DFT results

At the r2SCAN+rVV10 level, Ca3Au2Bi3 (Cmcm) shows a mean net atomic charge of Ca from Bader analysis of 1.40 e, a mean net atomic charge of Au from Bader analysis of -1.03 e and a mean net atomic charge of Bi from Bader analysis of -0.72 e. According to r2SCAN meta-GGA, La2Ga6Al (P-3m1) has a mean net atomic charge of La from Bader analysis of 1.35 e, a mean net atomic charge of Ga from Bader analysis of -0.62 e and a mean net atomic charge of Al from Bader analysis of 1.01 e. At the r2SCAN meta-GGA level, Ti4Ni2Pd3 (C2/m) shows a mean net atomic charge of Ti from Bader analysis of 1.30 e, a mean net atomic charge of Ni from Bader analysis of -0.84 e and a mean net atomic charge of Pd from Bader analysis of -1.18 e. According to r2SCAN meta-GGA, BaPd2InSn (P4/nmm) has a mean net atomic charge of Ba from Bader analysis of 1.29 e, a mean net atomic charge of Pd from Bader analysis of -0.85 e, a mean net atomic charge of In from Bader analysis of 0.22 e and a mean net atomic charge of Sn from Bader analysis of 0.18 e. At the r2SCAN meta-GGA level, RhZn5 (Immm) shows a mean net atomic charge of Rh from Bader analysis of -0.71 e and a mean net atomic charge of Zn from Bader analysis of 0.14 e. At the r2SCAN meta-GGA level, Hf3PdSb7 (Pnma) shows a mean net atomic charge of Hf from Bader analysis of 1.50 e, a mean net atomic charge of Pd from Bader analysis of -0.57 e and a mean net atomic charge of Sb from Bader analysis of -0.56 e. At the r2SCAN+U+rVV10 level, K2VBr5 (C2) shows a mean net atomic charge of K from Bader analysis of 0.87 e, a mean net atomic charge of V from Bader analysis of 1.59 e and a mean net atomic charge of Br from Bader analysis of -0.67 e. According to r2SCAN meta-GGA, Nb6W2Mo (C2/m) has a mean net atomic charge of Nb from Bader analysis of 0.29 e, a mean net atomic charge of W from Bader analysis of -0.73 e and a mean net atomic charge of Mo from Bader analysis of -0.30 e. According to r2SCAN meta-GGA, Sr5In2Al3Sn (P-6m2) has a mean net atomic charge of Sr from Bader analysis of 1.27 e, a mean net atomic charge of In from Bader analysis of -1.58 e, a mean net atomic charge of Al from Bader analysis of -0.27 e and a mean net atomic charge of Sn from Bader analysis of -2.34 e. According to r2SCAN meta-GGA, YMgPdCu (F-43m) has a mean net atomic charge of Y from Bader analysis of 1.63 e, a mean net atomic charge of Mg from Bader analysis of 1.51 e, a mean net atomic charge of Pd from Bader analysis of -1.90 e and a mean net atomic charge of Cu from Bader analysis of -1.24 e. At the r2SCAN meta-GGA level, SmSF (P4/nmm) shows a mean net atomic charge of Sm from Bader analysis of 2.12 e, a mean net atomic charge of S from Bader analysis of -1.28 e and a mean net atomic charge of F from Bader analysis of -0.84 e. At the r2SCAN meta-GGA level, Ca2OsIO6 (C2/m) shows a mean net atomic charge of Ca from Bader analysis of 1.63 e, a mean net atomic charge of Os from Bader analysis of 2.75 e, a mean net atomic charge of I from Bader analysis of 0.57 e and a mean net atomic charge of O from Bader analysis of -1.10 e.